At the PBEsol ΔSCF on r2SCAN+rVV10 geometries level, a Si atom (in C8H20N2Si; bonded to 2 N, and to O and Ru of the surface) of reacted SiH2(NHtBu)2 (split into C8H20N2Si (on O and Ru) and 2 × H (on Ru)) on Ru(0001) with one hcp-bound O atom per four top-layer Ru atoms (2×2 periodicity) (at a coverage of 0.57/nm²) (remark: its lab check passed, but had no case like this; other products may be lower) shows a Si 2p3/2 binding energy (referenced to the Fermi level, calibrated to one measured line) of 100.51 eV.

At the r²SCAN level, N on O's site in rutile SnO2 [P42/mnm] shows a number of unpaired spins in charge state +5 of 0.0 and a number of unpaired spins in charge state +1 of 0.0.

According to PBEsol on r2SCAN+rVV10 geometries, La/K co-doped perovskite SrHfO3 (1 La_Sr + 1 K_Sr per 8 f.u.) (most stable of the arrangements considered, mechanically free, symmetry Pm, pseudocubic a, b, c from shortest to longest) (remark: not checked against measurements) has a mean Sr Born charge Z* parallel to a of 2.48 e, a bb component of the Born effective charge tensor averaged over Sr sites of 2.48 e, a Born effective charge along c averaged over all Sr ions of 2.59 e, a mean La Born charge Z* parallel to a of 3.99 e, a bb component of the Born effective charge tensor averaged over La sites of 4.23 e and a Born effective charge along c averaged over all La ions of 3.86 e.

According to PBE0-D3(BJ)//ωB97X-D3(BJ) (ωB97X-V for some structures), the product complex of the gas-phase protolysis Co(CH2CHCH2)(CO)3 + (CH3)3CNH2 → Co((CH3)3CNH)(CO)3 + CH3CHCH2 (S = 0) (remark: not checked against measurements) has a relative enthalpy at 298 K (vs. separated reactants) of 62.9 kJ mol⁻¹.

According to r²SCAN, a Ga atom (bonded to 4 O at 1.82 to 1.86 Å) in amorphous In-Ga-Zn oxide (In:Ga:Zn = 2:1:2) (defect-free, quenched sample 7) (remark: such values missed their lab check; a learned potential made the glass) has a NQCC C_Q for Ga-71 of -9.8 MHz and a quadrupolar asymmetry parameter ηQ of 0.58.

At the r²SCAN level, an O atom (bonded to 2 Ga and 1 Zn; 2.63 Å from the defect) (the higher in shift of 2 such) at an O vacancy with one H 3.7 Å away (charge -1; as H on metal; the missing O was bonded to 2 Ga and 1 Zn; the metals nearest to the vacant site are Zn at 1.4 Å, In at 1.9 Å, Zn at 2.3 Å, Ga at 3.0 Å and Zn at 3.3 Å) in amorphous In-Ga-Zn oxide (In:Ga:Zn = 1:1:2) (remark: not checked against measurements; a learned potential made the glass; metals trap two of the electrons, and in HSE06 such forms are almost never as stable as charge +1; without the cell's charged background, about 0.2 eV higher per unit of positive charge; with the core hole its sign may differ) shows an initial-state O 1s core-level binding energy shift relative to the O average in the defect-free film of 0.40 eV and an O 1s binding energy shift in the initial-state approximation, relative to the same atom without the defect of -0.16 eV.

At the harmonic transition-state theory on r2SCAN+rVV10//rev-vdW-DF2 level, O2 dissociation (O2* → 2 O*) on Rh(111) with 9.9 preadsorbed CO per nm² (periodic surface cell of 1.01 square nanometres) (remark: the same calculation in rev-vdW-DF2 missed its lab check on clean surfaces' barriers; any barrier to entering the layer is left out; the slab's lower magnetic state isn't used) shows a log10 of the unblocked reaction probability per gas-surface encounter at 300 °C (no blocking by the layer) of 0.0.

At the transition-state theory with Eckart tunneling on PW6B95-D3(BJ)//ωB97X-D3(BJ) level, the gas-phase protolysis Ta(CH3)3Cl2 + HBr → Ta(CH3)2BrCl2 + CH4 (remark: the same calculation in ωB97M-V missed its lab check on rates) shows a log₁₀[k∞(100 °C)/(cm³ molec⁻¹ s⁻¹)] of -17.7, a log₁₀[k∞(200 °C)/(cm³ molec⁻¹ s⁻¹)] of -16.8, a log₁₀[k∞(300 °C)/(cm³ molec⁻¹ s⁻¹)] of -16.2 and a log₁₀[k∞(400 °C)/(cm³ molec⁻¹ s⁻¹)] of -15.7.

According to r2SCAN ΔSCF on r2SCAN+rVV10 geometries, an N atom (in a molecule with no bond to the surface; bonded to H and 2 Si) of intact adsorbed SiMe3(NHSiMe3) on bare, unpassivated (100) MgO (at a coverage of 0.71/nm²) (remark: its lab check passed, but had no case like this) has a N 1s binding energy (referenced to the vacuum level of the adsorbate-free surface, calibrated to one measured line) of 402.70 eV.

At the r2SCAN+rVV10 level, the reaction O-H* + La(iPrCp)3 → O-La(iPrCp)2* + iPrCpH (first ligand exchange) on OH-terminated α-cristobalite SiO2(101) with 4.9 OH nm⁻² as single silanols (computational cell spanning 1.63 nm^2) (remark: crowded by its periodic images) shows a calculated thin-slab band gap including surface states at the transition state of 3.22 eV.

At the r²SCAN level, Mn diffusing interstitially in wolfram (W) [Pm-3n] (remark: not checked against measurements; activation energies built on it missed their lab check) shows an activation energy for migration in three dimensions of 0.95 eV.

At the HSE06 ΔSCF level, an N atom (bonded to 3 Ga at 1.85 Å; 2.1 Å from the defect's centre; 3.5 Å into the GaN from the interface at the N face (000-1) of GaN) at a Ga vacancy (charge -2; spin moment 1 μB; 4.2 Å into the GaN from the interface at the N face (000-1) of GaN) in a stack of Al2O3 on (0001) GaN (remark: atoms' shifts narrowly missed their lab check; one small model of the interface; the glass has partly ordered; the mean of any spin-split line) shows a N 1s core-level shift relative to the mean binding energy inside defect-free GaN of -2.18 eV.